Calculated properties

amorphous carbon-doped silicon oxide (SiCOH) with a methyl/Si molar ratio of unity (represented by Si<sub>22</sub>C<sub>22</sub>O<sub>33</sub>H<sub>66</sub>), one HCl molecule, at one supercell's bottleneck, with a closest H–O contact of 1.60 Å and its centre 1.94 Å from the nearest atom of the empty host by rev-vdW-DF2 on r2SCAN+rVV10 geometries (remark: not checked against measurements; the glass is a bond-switching model; a lower path may be missing) => activation energy for permeation, from the gas phase to the top of the easiest path through the glass 0.47 eV, migration barrier from the lowest-energy site to the highest saddle point on the most favorable path through the glass 0.80 eV
amorphous Si<sub>36</sub>O<sub>75</sub>H<sub>6</sub> cell representing SiO<sub>2</sub> with one OH per six silicon atoms, one Kr atom, diffusion bottleneck in one simulation cell, ring of 10 Si + 10 O, center 0.55 Å from the nearest unperturbed host atom, closest contact d(Kr–H) = 2.52 Å by PBE0-D3(BJ) on r2SCAN+rVV10 geometries (remark: not checked against measurements; the glass is a bond-switching model) => activation energy for permeation, from the gas phase to the top of the easiest path through the glass 2.33 eV, migration barrier from the lowest-energy site to the highest saddle point on the most favorable path through the glass 2.62 eV
hybrid organosilica glass (SiCOH) with CH<sub>2</sub> substituted for one in four bridging oxygens (simulation cell Si<sub>32</sub>C<sub>16</sub>O<sub>48</sub>H<sub>32</sub>), one CO molecule, bottleneck site of one cell, centred 2.13 Å from the nearest atom of the original gas-free glass, encircled by 8 Si, 2 C and 6 O ring atoms, nearest contact oxygen to hydrogen at 2.21 Å by rev-vdW-DF2 on r2SCAN+rVV10 geometries (remark: not checked against measurements; the glass is a bond-switching model) => activation energy for permeation, from the gas phase to the top of the easiest path through the glass 0.92 eV, migration barrier from the lowest-energy site to the highest saddle point on the most favorable path through the glass 1.23 eV
borophosphosilicate glass (Si<sub>28</sub>B<sub>6</sub>P<sub>4</sub>O<sub>75</sub>, B:P:Si = 3:2:14), one CO2 molecule, at one cell's bottleneck, in a ring of 5 Si, 1 B, 1 P and 7 O atoms, centred 2.19 Å from the nearest atom of the undisturbed glass, closest contact O to B 2.41 Å by r2SCAN+rVV10 (remark: not checked against measurements; the glass is a bond-switching model) => activation energy for permeation, from the gas phase to the top of the easiest path through the glass 0.42 eV, migration barrier from the lowest-energy site to the highest saddle point on the most favorable path through the glass 0.93 eV, zero-point energy correction to the permeation barrier 0.04 eV